At the hybrid DFT (HSE06) level, Al1 Hf2 Ir1 Li2 Pt1 Sn1 (Cc) shows a computed band-gap energy of 1.77 eV.